- Sr2ZrTiO6 (I4/m), (001) surface, ending in Sr2O2 over ZrTiO4, from the bulk band edges: DFT-HSE06 ionization potential 4.69 eV